Calculations on cubic Pt-Ag-Bi compound Pt4AgBi (space group F-43m) with r2SCAN meta-GGA yield an imaginary part of the interband dielectric function at 0.5 eV of 72, an imaginary part of the interband dielectric function at 0.75 eV of 39, an imaginary part of the interband dielectric function at 1 eV of 40, an imaginary part of the interband dielectric function at 1.25 eV of 47, an imaginary part of the interband dielectric function at 1.5 eV of 31 and an imaginary part of the interband dielectric function at 2 eV of 26.

Calculations on orthorhombic RhPSe (space group Pca21) with r2SCAN meta-GGA yield an EFG V_zz (Rh) of -3.13 ×10²¹ V/m², an EFG asymmetry parameter η at the Rh site of 0.61, an EFG V_zz (P) of 9.47 ×10²¹ V/m², an EFG asymmetry parameter η at the P site of 0.04, an EFG V_zz (Se) of 17.3 ×10²¹ V/m² and an EFG asymmetry parameter η at the Se site of 0.06.

With r2SCAN meta-GGA, we obtain for tetragonal Mg-Pd-Zn compound MgPd5Zn4 (space group P4/mmm) a Fermi-level density of states of 0.23 per eV per atom.

Calculations on hexagonal EuBa6Cl2F12 (space group P-6) with r2SCAN meta-GGA yield an E_hull of 9 meV/atom, a cohesive energy E_c of 5.32 eV atom⁻¹ and a density of 5.31 g/cm3.